First-principles data

When Cu6Ca2P5 in I4/mmm (-2% (001) biaxial strain) is calculated with PBE+D3(BJ), the density of electronic states g(E) within roughly 0.4 eV on either side of the Fermi level is 0.223 states/eV per atom.